Within G0W0@ωB97X-D3(BJ)//ωB97X-D3(BJ), gaseous GaMe2(iBu) (name: isobutyldimethylgallium) (remark: not checked against measurements) is found to have a binding energy of occupied level 14 (counted from the highest, with levels of like energy grouped) of 21.9 eV, a binding energy of occupied level 15 (counted from the highest, with levels of like energy grouped) of 22.2 eV, a binding energy of occupied level 16 (counted from the highest, with levels of like energy grouped) of 25.2 eV and a binding energy of occupied level 17 (counted from the highest, with levels of like energy grouped) of 25.3 eV.
atomic Cl on Ni$_{2}$Si(100) (δ phase, axes b < a < c, Ni-terminated) precovered with 2.9 PF$_{3}$ per square nanometre (slab cell with a surface area of 1.05 nm²) was studied in rev-vdW-DF2 (remark: this method missed its lab check on clean surfaces), where its adsorption energy (negative if bound) equals -3.48 eV and its change in adsorption energy from the clean surface (positive if weaker) equals 0.09 eV.